Calculated properties

According to r2SCAN+rVV10, the band of the rock of SiH3 bonded to O (2 modes per cell) at the reacting site after the step O-H* + SiH3(NiPr2) → O-SiH3* + HNiPr2 on Q³ α-cristobalite SiO2(101) surface (4.9 SiOH nm⁻²) (cell area 1.6 nm²) (remark: such values missed their lab check in r2SCAN+rVV10; the product may have lower forms; less sure, as it couples to atoms that were held) has a harmonic wavenumber of the band's lowest mode of 736 cm-1, a harmonic wavenumber of the band's highest mode of 750 cm-1, a harmonic wavenumber (as seen by a field normal to the surface) of 736 cm-1 and a harmonic wavenumber (as seen by a field parallel to the surface) of 745 cm-1.
According to r2SCAN+rVV10 on rev-vdW-DF2 geometries, an ordered monolayer of the alcohol C10H5F17O (R-OH → RO* + H*, R = 1H,1H,2H,2H-perfluorodecyl, H* on a surface anion) on bare monoclinic ZrO2(001) (remark: not checked against measurements; the surface may rebuild to a lower form; a small difference, which magnifies errors; at one density or more, the reference surface relaxed to a lower form) has a reaction energy per added molecule (on going from 1.86 to 2.48 per nm², negative if favourable) of -3.0 eV.
According to r2SCAN, an O atom (bonded to 1 Ga and 3 Zn; to 1 Ga and 2 Zn without the defect; 3.41 Å from the defect) at interstitial H (charge -1; as H on metal; nearest metals Zn at 1.6 Å, Zn at 1.6 Å, Ga at 3.0 Å, Zn at 3.5 Å and Zn at 3.6 Å) in Ga-Zn-O in the amorphous phase (Ga:Zn at. ratio 1:2) (remark: such values missed their lab check; a learned potential made the glass; usually not the lowest form at this charge; includes a lasting rearrangement of the glass) has a quadrupole coupling C_Q of ¹⁷O of 5.37 MHz and a field-gradient asymmetry η of 0.65.
According to rev-vdW-DF2, atomic Cl adsorbed on Al/Rh-terminated RhAl(110) precovered with 7.9 CH per nm² (surface cell area 1.01 nm²) (remark: the surface itself rearranges; the search may have missed a lower arrangement of the layer) has a shortest bond from adsorbate Cl to surface Al of 2.17 Å.
According to r2SCAN+rVV10, a single adsorbed tantalum atom on (110)-oriented tungsten strained 3% in biaxial tension has a distance to the nearest W atom (at its lowest site) of 2.52 Å, a height above the clean surface's outermost atom (at its lowest site) of 1.86 Å, a Bader charge (at its lowest site) of 0.27 e and a magnitude of its Hirshfeld spin moment (at its lowest site) of 0.00 μB.
According to r2SCAN+rVV10, the etch step *RuOCl + *Cl → RuOCl2(g) (the Ru is an adatom, and takes Cl from the terrace) on (10-10) surface of ruthenium carrying 1.1 Cl per nm² on the terrace (0.92 nm² surface cell) (remark: not checked against measurements; r2SCAN+rVV10's magnetism here may be an artefact; the open-shell product is less sure) has a reaction energy (to the separated products) of 7.27 eV and a desorption energy of the gaseous product of 6.92 eV.
At the B2GP-PLYP-D3(BJ)//ωB97X-D3(BJ) level, the gas-phase dissociation LaH(OiPr)2 → La(OiPr)2 + H (remark: not checked against measurements) shows a bond dissociation energy at 0 K of 2.64 eV.
According to HISS, a H interstitial defect (H_i) in zinc telluride (space group F-43m, cubic) (N↑ − N↓ equivalent to 0 μB at q = +1 and 1 μB at q = 0) (remark: one charge is never the lowest (negative U); such values missed their lab check) has an emission width at 0 K (hole capture at charge 0) of 0.26 eV.